{"formula": "PdNi2Si4", "sg": "R-3m", "case": "(10-11) surface, 12.6 Å film", "xc": "vdW-DF-cx", "density of states within about 0.2 eV of the Fermi level [states/eV per atom]": 0.373}
{"formula": "Nb2Pt", "case": "(101) film, about 12 Å thick, with V for the outermost Nb", "xc": "DFT (r2SCAN)", "density of states within about 0.2 eV of the Fermi level [states/eV per atom]": 0.931, "spin polarisation near the Fermi level [%]": 7.88, "largest spin moment on one atom [μB]": 2.381}
{"formula": "Mg7Sn", "sg": "I4/mmm", "case": "(100) surface, 4.5 Å film", "xc": "BEEF-vdW", "remark": "doubtful", "density of states within about 0.2 eV of the Fermi level [states/eV per atom]": 0.673}
{"formula": "BaIn2Ga", "sg": "Amm2", "xc": "hybrid DFT (HSE06)", "remark": "doubtful", "density of states within about 0.2 eV of the Fermi level [states/eV per atom]": 0.346}